DFT results

At the r²SCAN level, CaUF6 (P-6m2) shows a calculated Eg (direct) of 1.08 eV. According to r2SCAN+rVV10, AgI (Cmcm) has a ΔEf of -0.18 eV per atom. In the lab, AgI (phase not stated) shows a formation enthalpy of -14.99 kcal/mol (calorimetry).